Computed values

Crystal, Space group, Method, "Size of the spin moment μS per ytterbium atom with spin-orbit interaction, neglecting the 4f moments on samarium [Bohr magnetons]"
SmYbS3, Cmcm, r²SCAN, 0.62